Computed values

LDA predicts that Sb replacing Te (site 6 of 7) in Mo2STe7W2 (P1) (1/14 substitution) (remark: doubtful) has a net magnetic moment of the simulation cell (spin only) of 0.333 μ_B and a maximum spin magnetic moment on a single atom of 0.091 μ_B. LDA gives copper palladium oxide (CuPd4O8) (R3m) a magnetic moment per atom of 0.0 Bohr magnetons per atom. GGA-PBEsol gives Pd replacing Pt in Fe-Pt-Cu compound FePtCu2 (I-4m2) (1/8 substitution) a density of states N(E) averaged over approximately E_F ± 0.4 eV of 0.715 states/eV per atom, a spin polarization ratio near the Fermi energy of -57.40 %, a net magnetic moment of the simulation cell (spin only) of 26.82 μ_B and a maximum spin magnetic moment on a single atom of 2.956 μ_B. GAM predicts that a (100)-oriented surface of U-Pd-Sn compound U2Pd2Sn (P4/mbm) (3.7 Å thick film) has a density of states N(E) averaged over approximately E_F ± 0.2 eV of 1.975 states/eV per atom, a spin polarization ratio near the Fermi energy of 69.20 % and a maximum spin magnetic moment on a single atom of 2.935 μ_B.